Simulation summary

CrB-type GeSr (Cmcm) by r²SCAN => electron-phonon coupling parameter λep 0.21, partial λ of the lowest three phonon branches relative to λ_tot 27 %, superconducting critical temperature Tc 0.00 K, Tc (anisotropic) 0.00 K, γ (with electron-phonon mass enhancement) 1.4 mJ/(K² mol of formula units), spin-summed density of states at the Fermi energy 0.25 per eV per atom
TbNi(SO4)(OH)3 (P212121) by r²SCAN+U and HSE06 (remark: signs depend on the cell's orientation) => piezoelectric coefficient d14 -3.2 pC/N, piezoelectric coefficient d25 -3.9 pC/N, piezoelectric coefficient d36 -1.2 pC/N